Nb4RhPt3 [P4/mmm], (110) surface, 5.9 Å film / HSE06 / work function 4.52 eV
Au2Pd5Sb [#139], (100) face, 4.1 Å thick / HSE06 / work function 4.85 eV
GaHf2N [#160], (11-20) face, 9.5 Å thick / vdW-DF3-opt1 / work function 3.62 eV
PdCo3Fe4 [#139], (100) face, 3.8 Å thick / PBEsol / work function 4.71 eV
Ti2NbSi6 [C222], (001) surface, 19.7 Å film / r2SCAN / work function 3.79 eV
AlPtLaSi2 [#107], (100) face, 8.7 Å thick / HISS / work function 4.15 eV
AlPd2Sr [#59], (010) face, 6.9 Å thick / r2SCAN / work function 3.52 eV
Pt2Fe [#189], (10-10) face, 12.7 Å thick / r2SCAN / work function 5.05 eV
NiAs-type titanium monosulphide, (11-20) face, 4.8 Å thick / mBEEF / work function 3.83 eV
AgHfGe2 [#129], (100) face, 5.8 Å thick / PBEsol / work function 4.42 eV
InNiCoHf [#216], (110) face, 4.4 Å thick / HSEsol (remark: doubtful) / work function 4.28 eV
SnIrCa, (100)-oriented film, film thickness ~11 Å, plane indexed on the ordered lattice / rVV10 / work function 3.61 eV
ZnRhSr, (100)-oriented film, ~9 Å thick, indexed on the ordered crystal's axes, outermost Rh replaced by Cu / rVV10 / work function 3.32 eV
AlCu2Ni [#119], (100) face, 5.4 Å thick / r2SCAN+rVV10 / work function 4.63 eV
IrCu8 [I4/mmm], (110) surface, 10.8 Å film / optB86b-vdW / work function 4.69 eV
NbRuGe [P-6m2], (11-20) surface, 6.4 Å film / r2SCAN+D3(BJ)+SOC / work function 4.50 eV
SnIn [#187], (11-20) face, 19.4 Å thick / LDA (remark: doubtful: the cells may differ in a second way, such as a distortion that only some of them made, so their differences needn't come from the stated change) / work function 4.03 eV
SnTaTi2 [#123], (110) face, 9.6 Å thick / PBEsol / work function 4.52 eV
Au2RhSc3 [#123], (110) face, 9.3 Å thick / vdW-DF3-opt2 / work function 3.89 eV
MoV3 [#225], (110) face, 8.5 Å thick / WC / work function 4.33 eV
In8Al, (100) film, about 10 Å thick / HSE06 / work function 3.80 eV
Sn2Au3Sr [#12], (110) face, 9.2 Å thick / PBEsol / work function 3.60 eV
ordered Ba0.5Ca0.5 [#129], (101) face, 8.3 Å thick / vdW-DF3-opt2 / work function 2.73 eV
Ta6Fe7 [R-3m], (10-11) surface, 12.3 Å film / PBEsol / work function 4.29 eV